First-principles data

| Compound | Symmetry | System | Theory | Remark | Formation energy E_f [eV] |
|---|---|---|---|---|---|
| Hf2Zr2SnS10 | P-3m1 | neutral Li interstitial, 45-atom cell, from the pure elements | DFT-LDA | doubtful: it includes the strain energy of another functional's geometry | -1.84 |
| CaCN₂ | No. 12 | neutral vacant Ca site, (0001) biaxial strain ε = -0.5%, 32-atom cell, relative to the pure elements | PET-OMat-S (machine-learned potential) | - | 7.29 |
| wurtzite ZnO | P63mc | neutral H interstitial, 36-atom cell, Zn-rich | PET-OMat-S (machine-learned potential) | - | 1.05 |
| BiSb₅Se₃Te₆ | No. 1 | neutral antisite Bi on the Te sublattice (site 3 of 6), supercell size: 30 atoms, reference: pure elements | PBE+D3(BJ) | - | 0.43 |
| LaYTa2O8 | C2 | neutral Y-on-Ta antisite (site 1 of 2), 24-atom cell, from the pure elements | DFT (PBE) | - | 4.00 |
| HfVN2 | P-6m2 | neutral H interstitial, 32-atom cell, from the pure elements | DFT (PBEsol) | - | 0.46 |
| RuCo₂PtAl₄ | No. 65 | neutral antisite Co on the Pt sublattice, -1.5% equibiaxial strain parallel to (001) ({100} of the underlying tetragonal lattice), 32-atom simulation cell, pure elements as reservoirs | DFT-LDA | doubtful: it includes the strain energy of another functional's geometry | 1.15 |
| GeSi₅N₈ | No. 82 | neutral antisite Ge on the Si sublattice (site 2 of 2), supercell size: 28 atoms, reference: pure elements | PET-OMat-S (machine-learned potential) | - | 2.25 |
| ScAlN2 | P4/mmm | neutral N vacancy (next to 4 Al and 2 Sc), 64-atom cell, from the pure elements | r2SCAN+rVV10 | - | 4.09 |
| Th₂Ga | No. 140 | neutral vacant Ga site, 24-atom cell, Th-rich growth conditions | r2SCAN meta-GGA | - | 0.69 |
| Hf₃ZrO₈ | No. 10 | neutral antisite Zr on the Hf sublattice (site 2 of 2), supercell size: 24 atoms, reference: pure elements | MACE-MPA-0 (machine-learned potential) | - | 0.70 |
| WMo₃S₈ | No. 25 | neutral vacant S site (site 2 of 4), supercell size: 24 atoms, reference: pure elements | PET-OMat-S (machine-learned potential) | doubtful: it includes the strain energy of another functional's geometry | 2.77 |
| MgCd2ZnO4 | R3m | neutral Cd vacancy (site 2 of 2), 32-atom cell, from the pure elements | DFT (PBEsol) | - | 4.84 |
| Si₇CGe₆ | No. 1 | neutral vacant Si site (site 5 of 7), supercell size: 28 atoms, reference: pure elements | PET-MAD-S 1.6 (machine-learned potential) | - | 2.45 |
| CuGaS2 | P3m1 | neutral Cu vacancy, under -4.5% of biaxial strain in the (0001) plane, 36-atom cell, from the pure elements | DFT (PBE) | - | -0.21 |
| TiTaC₂ | No. 166 | neutral vacant Ti site, supercell size: 32 atoms, reference: pure elements | r2SCAN meta-GGA | doubtful: it includes the strain energy of another functional's geometry | 7.28 |
| PtCuAl3 | P-3m1 | neutral Cu interstitial, 30-atom cell, from the pure elements | SevenNet-0 (machine-learned potential) | - | 0.02 |
| Li₂Zn | No. 8 | neutral vacant Li site (site 1 of 2), 27-atom cell, Zn-rich growth conditions | PBE+D3(BJ) | doubtful: it includes the strain energy of another functional's geometry | 0.83 |
| alpha-quartz SiO₂ | - | neutral interstitial Li atom, 27-atom cell, Si-rich growth conditions | PBE+D4 | - | 1.58 |
| Cd₄Zn₂S₃Se₃ | No. 156 | neutral vacant Cd site (site 3 of 4), supercell size: 36 atoms, reference: pure elements | PET-OMat-S (machine-learned potential) | - | 2.79 |
| Ge₃N₄ | No. 220 | neutral Ge interstitial, 28-atom cell, Ge-rich growth conditions | DFT (PBEsol) | - | 7.16 |
| AlTaO₄ | No. 13 | neutral vacant O site (next to 1 Al and 2 Ta), supercell size: 24 atoms, reference: pure elements | DFT (PBEsol) | - | 6.30 |
| ScInAlN₃ | No. 156 | neutral vacant N site (next to 3 In and 3 Sc), supercell size: 24 atoms, reference: pure elements | PET-OMat-S+D3(BJ) (machine-learned potential) | - | 2.72 |
| Ga₃AlAs₄ | No. 156 | neutral vacant Ga site (site 2 of 3), supercell size: 32 atoms, reference: pure elements | MACE-MPA-0+D3(BJ) (machine-learned potential) | - | 2.83 |